Simulation summary

gaseous CrO2H(NMe2) (name: (dimethylamido)hydridodioxochromium) was studied in ωB97X-D3(BJ), where its oxygen–chromium–oxygen angle equals 117 °.